Simulation summary

1. K₆Na₃AlSb₄ (space group P6₃/mmc), (0001) slab, a half-occupied layer of Sb termination above 3 K: r2SCAN+rVV10 outward displacement of the outermost Sb atoms relative to the slab centre -0.39 Å
2. BiPS₄ (bismuth thiophosphate) (space group Ibca), (011) slab, 2 S termination above BiS₃: r2SCAN+rVV10 outward displacement of the outermost S atoms relative to the slab centre 0.12 Å
3. U₄Al₇Si₅ (space group I4/mmm), (112) slab, U₄Al₇Si₅ termination above U₄Al₇Si₅: r2SCAN meta-GGA outward displacement of the outermost Si atoms relative to the slab centre 0.00 Å
4. C₁₀H₄O₄Pb (space group P-1), (001) slab, Pb (out of PbO) termination above O (out of HO), H (out of HO), O (out of PbO) and C: r2SCAN+rVV10 outward displacement of the outermost Pb atoms relative to the slab centre -0.09 Å
5. MnIr₄ (space group I4/m), (110) slab, a half-occupied layer of Mn termination above Ir: r2SCAN meta-GGA outward displacement of the outermost Mn atoms relative to the slab centre -0.09 Å
6. KSbS2 (space group C2/c), (001) surface, ending in S over KSb: r2SCAN+rVV10 outward displacement of the outermost S atoms relative to the slab centre -0.02 Å
7. Ca₇NbSi₂N₉ (space group P2₁/m), (101) slab, N termination above Ca: r2SCAN meta-GGA outward displacement of the outermost N atoms relative to the slab centre -0.15 Å
8. gamma′-trinickel aluminide (space group Pm-3m), (111) slab, Ni₃Al termination above Ni₃Al: r2SCAN meta-GGA outward displacement of the outermost Al atoms relative to the slab centre 0.05 Å, outward displacement of the outermost Ni atoms relative to the slab centre -0.06 Å
9. Ba₂H₃Br (space group P-3m1), (0001) slab, a half-occupied layer of Br termination above Ba: r2SCAN meta-GGA outward displacement of the outermost Br atoms relative to the slab centre -0.21 Å
10. chalcopyrite zinc silicon nitride, (110) slab, N termination above ZnSi: r2SCAN meta-GGA outward displacement of the outermost N atoms relative to the slab centre 0.07 Å
11. Ta₃O₇F (space group Cmmm), (010) slab, O termination above Ta: r2SCAN meta-GGA outward displacement of the outermost O atoms relative to the slab centre 0.21 Å
12. AgCoS₂ (space group R-3m), (10-14) slab, S termination above AgCo: r2SCAN meta-GGA outward displacement of the outermost S atoms relative to the slab centre -0.17 Å